First-principles data

r2SCAN gives a (01-12) slab of PdK6Si2 [R-3m] a surface energy of 0.19 J/m2. r2SCAN+rVV10 predicts that a (011) slab of Cu2MgSr2 [Immm] has a surface energy of 0.67 J/m2. PBEsol gives a (112) slab of Pb2GaSb [I-42d] a surface energy of 0.36 J/m2. r2SCAN gives a (100) slab of L12 Pd3V a surface energy of 1.81 J/m2.